| formula | symmetry | system | theory | remark | result |
|---|---|---|---|---|---|
| wurtzite gallium(III) nitride | P6₃mc | W on the Ga site (WGa) | DFT-HSE06 | further charges may be stable | FWHM at 300 K of the luminescence from electron capture by a centre of charge +3 0.56 eV |
| Hg2Cd2ZnSe5 | I-4m2 | (001) surface, ending in half a plane of Hg over Se and Cd, from the bulk band edges | r2SCAN+rVV10 | - | EA 5.1 eV |
| Na₅Nd₄Si₄O₁₆F | I4̄ | Er on the Na site (ErNa), Wyckoff site 8g, x = 0.09, y = 0.39, z = 0.48, growth conditions minimizing the defect's E_form | r2SCAN with HSE06 band edges | - | defect formation energy at mid-gap -0.89 eV |
| Al₈Ge | I4/mmm | (301)-oriented surface, top layer Al₈Ge, then Al₈Ge | DFT-r2SCAN | - | Al surface-atom displacement along the outward normal, referenced to the slab center 0.06 Å; Ge surface-atom displacement along the outward normal, referenced to the slab center 0.12 Å |
| Ca₃Ge₂As₄ | P2₁/c | Ge-site vacancy (VGe), on the 4e position, fractional coordinates 0.21, 0.63, 0.03 | r2SCAN with HSE06 band edges | further charges may be stable | N_unpaired (q = +2) 0.00; N_unpaired (q = 0) 0.00; N_unpaired (q = -3) 1; N_unpaired (q = -4) 0.00 |
| LaV3O9 | P21/m | (010) surface, ending in O over V | DFT-r2SCAN | - | O surface-atom displacement along the outward normal, referenced to the slab center -0.29 Å |
| Ba₃Sr₃As₂P₄ | P6̄2m | (112̄0)-oriented surface, top layer 2 Ba, then Ba, from the bulk band edges | r2SCAN+rVV10 | The ionisation energy lies outside the usual range, so it may be wrong | EA 1.0 eV |
| Cu₂Al₂Se₃S | C2 | vanadium on the Cu site | r2SCAN with HSE06 band edges | - | free-to-bound emission linewidth at 300 K (hole capture in charge state 0) 0.38 eV |
| RbLiHfS₃ | Cmcm | Nb on the Hf site (NbHf), growth conditions most conducive to defect formation | r2SCAN with HSE06 band edges | - | defect formation energy at mid-gap 1.07 eV |
| InGaSb2 | I-42d | (101) surface, ending in half a plane of Sb over Ga, from the bulk band edges | r2SCAN+rVV10 | - | ionization potential 4.6 eV |
| brannerite-type cadmium metavanadate | - | interstitial H atom (Hᵢ), growth conditions most conducive to defect formation | r2SCAN with HSE06 band edges | - | defect formation energy at mid-gap -0.31 eV |
| Hf₃Ni₄Sb₄ | I4̄2m | (101)-oriented surface, top layer Ni, then HfSb and Ni, from the bulk band edges | DFT-r2SCAN | - | EA 3.7 eV |
| Ca₂HfO₄ | Pbam | vanadium on the Hf site | r2SCAN with HSE06 band edges | - | charge-state transition level (+1/0) referenced to the VBM 2.18 eV; charge-state transition level (+1/0) under the CBM 3.28 eV; charge-state transition level (0/-1) referenced to the VBM 3.44 eV; charge-state transition level (0/-1) under the CBM 2.02 eV; charge-state transition level (-1/-2) referenced to the VBM 4.72 eV; charge-state transition level (-1/-2) under the CBM 0.74 eV |
| IGZO | P2/m | N–Al complex (NO–AlZn), modeled as an ordered alloy | DFT-HSE06 | - | binding energy Eb (positive means attraction) for Al_{Zn}• + N_{O}× → (Al_{Zn}–N_{O})• -0.02 eV; binding energy Eb (positive means attraction) for Al_{Zn}• + N_{O}′ → (Al_{Zn}–N_{O})× 0.77 eV |
| ZnGaAlO₄ | Imma | neutral O-site vacancy (VO), Wyckoff position 8i (0.23, 0.25, 0.02), O-rich limit | DFT-r2SCAN | - | ΔEf 5.5 eV |
| Co₂TiGe | Fm3̄m | (111)-oriented surface, top layer Co, then Ge | DFT-r2SCAN | - | E_vac − EF 3.8 eV |
| Cu₂MoO₅ | C2/m | (101̄)-oriented surface, top layer O, then O | DFT-r2SCAN | - | sphere-integrated magnetic moment of the topmost copper atoms 0.61 μ_B |
| La₅O₂NS₄ | C2/m | C on the N site (CN) | r2SCAN with HSE06 band edges | further charges may be stable | free-to-bound emission linewidth at 300 K (hole capture in charge state -1) 0.42 eV |
| C₁₂H₁₂Cl₄Cu₂N₆ | C2/c | (111̄)-oriented surface, top layer H (out of 3 H), then 2 H (out of 3 H) and 2 H | r2SCAN+rVV10 | - | surface energy σ 0.2 J m-2 |
| NbCoIrZn | F4̄3m | (110)-oriented surface, top layer NbCoIrZn, then NbCoIrZn | DFT-r2SCAN | - | Nb surface-atom displacement along the outward normal, referenced to the slab center -0.04 Å; Co surface-atom displacement along the outward normal, referenced to the slab center -0.11 Å; Ir surface-atom displacement along the outward normal, referenced to the slab center -0.10 Å; Zn surface-atom displacement along the outward normal, referenced to the slab center 0.16 Å |
| Mg₅TeSe₄ | I4̄m2 | (100)-oriented surface, top layer Mg₅TeSe₄, then Mg₅TeSe₄, from the bulk band edges | r2SCAN+rVV10 | - | ionization potential 5.9 eV |
| MnRh₅Al₄ | P4/mmm | (110)-oriented surface, top layer MnRh₅Al₄, then MnRh₅Al₄ | DFT-r2SCAN | - | surface energy σ 2.1 J m-2 |
| olivine magnesium orthosilicate | - | P on the Si site (PSi) | r2SCAN with HSE06 band edges | - | N_unpaired (q = +1) 0.00; N_unpaired (q = 0) 1; N_unpaired (q = -1) 0.00 |
| Na₄Ag₂BiP | Amm2 | neutral Ag-site vacancy (VAg), Ag-rich regime | DFT-r2SCAN | - | ΔEf 1.1 eV |